Simulation summary

Within rev-vdW-DF2, O₃ on the (0001) surface of ruthenium precovered with 4.9 C₂H₅ species per nm² (supercell area of 1.02 nm²) (remark: includes a transfer of charge that depends on the cell, and is probably overstated; an adsorbed state may be short-lived; only a state on top of the layer, and a chemisorbed one may have been missed; it may split as it lands; the layer has a lower arrangement that the search missed; the search may have missed a lower arrangement of the layer) is found to have a longest O-O bond length in the adsorbate of 1.35 Å.

O₃ on Me-amd-precovered Ir(111) (2.5 Me-amd/nm²) (1.61 nm² cell, Me-amd: N,N'-dimethylacetamidinate) was studied in rev-vdW-DF2 (remark: includes a transfer of charge that depends on the cell, and is probably overstated; an adsorbed state may be short-lived; only a state on top of the layer, and a chemisorbed one may have been missed; it may split as it lands), where its longest O-O bond length in the adsorbate equals 1.34 Å.